DFT results

compound, symmetry, theory, average volume per atom [Å3/atom]
PtAu₂, P-3m1, EAM (force field), 17.6